r²SCAN predicts that orthorhombic BaSr<sub>7</sub>Pb<sub>2</sub>Te<sub>10</sub> (Amm2, No. 38) has a conduction-band effective mass of 0.20 m0.

r2SCAN+rVV10 gives triclinic TaW (P-1, No. 2) a DOS within ~0.4 eV of E<sub>F</sub> of 0.688 states/eV per atom.

HSE predicts that the (100) face of tetragonal Zn<sub>2</sub>SnGeAs<sub>4</sub> (I-4, No. 82) (thickness t = 14.4 Å) has a surface formation energy of 0.87 J/m².

PBEsol0 gives a neutral Te vacancy (VTe) (site 1 of 3) in monoclinic Ge<sub>4</sub>SeTe<sub>3</sub> (Cm, No. 8) (32-atom simulation cell) a calculated largest E<sub>g</sub> near the Fermi energy of 1.145 eV and a calculated HOMO-LUMO gap of 1.145 eV.

GFN1-xTB (tight binding) predicts that hexagonal Ti<sub>2</sub>V<sub>2</sub>AlN<sub>3</sub> (P6<sub>3</sub>/mmc, No. 194) has a bulk modulus B<sub>0</sub> of 153 GPa.

HISS+SOC gives Lu substituting for Y in YPtSi (Pnma) (1 in 8) a DOS within ~0.4 eV of E<sub>F</sub> of 0.287 states/eV per atom.

GGA-PBEsol predicts that a P dopant on an O site (PO) (site 1 of 3) in rhombohedral Mg<sub>5</sub>ZnO<sub>6</sub> (R32, No. 155) (1/24 substitution) has an energy of substitution of 8.44 eV.

GGA-PBEsol predicts that V substituting for Cd in wurtzite CdSe (P63mc) (1 in 18) (remark: doubtful) has an energy of substitution of 1.17 eV.

GGA-PBEsol predicts that tetragonal NiAu<sub>4</sub>Ag (P4/mmm, No. 123) has a bulk modulus B<sub>0</sub> of 169 GPa.

HSE12s+SOC predicts that the (110) face of tetragonal Zr<sub>2</sub>NbIn (P4/mmm, No. 123) (thickness t = 7.5 Å) (remark: doubtful: it includes the strain energy of another functional's geometry) has a surface formation energy of 1.79 J/m².

SG4 gives the (001) face of orthorhombic UMoC<sub>2</sub> (Pnma, No. 62) (thickness t = 11.0 Å) an E<sub>vac</sub> − E<sub>F</sub> of 4.65 eV.

r²SCAN gives CaY2As2 (P4/mbm) an average volume per atom of 24.5 A^3/atom.

MACE-MPA-0 (machine-learned potential) gives triclinic CsAlC<sub>2</sub>O<sub>6</sub> (P-1, No. 2) an average volume per atom of 13.7 A^3/atom.

DFT-LDA predicts that monoclinic FeNi<sub>3</sub>P<sub>2</sub> (C2/c, No. 15) has a DOS within ~0.4 eV of E<sub>F</sub> of 0.482 states/eV per atom.

MS1 gives MgHgGePbP4 (I-4) a formation energy per atom of -0.07 eV/atom.

r2SCAN+rVV10 predicts that a neutral S vacancy in HfZrTaS6 (P312) (27-atom cell) has a DOS within ~0.4 eV of E<sub>F</sub> of 0.407 states/eV per atom.

BEEF-vdW gives Ca2RhAgN (P4/mmm) a C<sub>33</sub> of 260.4 GPa, a C<sub>44</sub> of 28.36 GPa, a Poisson's ratio ν<sub>H</sub> in the Hill approximation of 0.266, a longitudinal sound velocity v<sub>l</sub> (polycrystalline) of 4.805 km/s, a transverse wave speed c<sub>T</sub> in a polycrystalline solid of 2.712 km/s and a Debye temperature (elastic) of 330.8 K.

r²SCAN gives the neutral Al self-interstitial (Al<sub>i</sub>) in rhombohedral SrMg<sub>2</sub>Au<sub>4</sub>Al (R-3m, No. 166) (32-atom simulation cell) a DOS within ~0.4 eV of E<sub>F</sub> of 0.320 states/eV per atom.

r2SCAN+rVV10 gives the (100) face of tetragonal Ni<sub>5</sub>Ga<sub>2</sub>Si (I4/mmm, No. 139) (thickness t = 7.3 Å) an E<sub>vac</sub> − E<sub>F</sub> of 4.88 eV.

DFT-LDA gives the (010) face of orthorhombic Sc<sub>3</sub>As<sub>2</sub> (Pnma, No. 62) (thickness t = 7.7 Å) (remark: doubtful: it includes the strain energy of another functional's geometry) a surface formation energy of 1.68 J/m².

GGA-PBEsol predicts that tetragonal BaLa<sub>2</sub>O<sub>2</sub> (I4/mmm, No. 139) has a formation energy per atom of -2.25 eV/atom.

HISS gives trigonal BaNbP<sub>2</sub>O<sub>8</sub> (P-3m1, No. 164) a DOS within ~0.4 eV of E<sub>F</sub> of 0.178 states/eV per atom.

r²SCAN predicts that the (010) face of orthorhombic Nb<sub>3</sub>Mo<sub>2</sub>Ru (Cmmm, No. 65) (thickness t = 20.2 Å) has a surface formation energy of 2.67 J/m².

BEEF-vdW predicts that the (100) face of tetragonal Ir<sub>2</sub>CoNi (I-4m2, No. 119) (thickness t = 7.2 Å) has a DOS within ~0.2 eV of E<sub>F</sub> of 1.507 states/eV per atom, a near-E<sub>F</sub> spin polarization of -29.75 % and a maximum local spin moment of 1.706 Bohr magnetons.

HSE predicts that Ge7S2Se3Te2 (Cm) has a calculated largest E<sub>g</sub> near the Fermi energy of 0.460 eV and a calculated HOMO-LUMO gap of 0.460 eV.

HSE predicts that the (11-20) face of rhombohedral NaYSSe (R3m, No. 160) (thickness t = 4.0 Å) has an electron affinity (EA) of 2.37 eV.

PET-OMat-S (machine-learned potential) predicts that a Sb dopant on a Sn site (SbSn) in trigonal Zr<sub>6</sub>PdSn<sub>2</sub> (P31m, No. 157) (1/6 substitution) has an energy of substitution of -0.53 eV.

BEEF-vdW predicts that orthorhombic V<sub>5</sub>Mn<sub>6</sub>Ge (Cmmm, No. 65) (remark: doubtful) has a DOS within ~0.4 eV of E<sub>F</sub> of 0.784 states/eV per atom and a near-E<sub>F</sub> spin polarization of -20.89 %.

PET-OMat-S (machine-learned potential) predicts that Tl2HgSiTe4 (I-42m) has a lowest q = 0 optical phonon frequency ν<sub>opt</sub> (minus sign if imaginary) of 15.71 cm^-1.

r²SCAN gives the (001) face of cubic VMo (Fd-3m, No. 227) (thickness t = 10.6 Å) (remark: doubtful) a net spin moment of 0.41 μ_B/atom.

HSE predicts that Nb substituting for In in wolframite InTaO4 (P2/c) (1 in 4) has a lattice constant a of 4.832 angstrom, a unit-cell edge length b of 5.780 angstrom, a cell parameter along the c axis of 5.181 angstrom, an average of the 6 shortest interatomic distances from the doping site of 2.140 angstrom and a change in average atomic volume of -0.309 %.

HISS gives triclinic GeSiC (P1, No. 1) (remark: doubtful) a DOS within ~0.4 eV of E<sub>F</sub> of 0.073 states/eV per atom.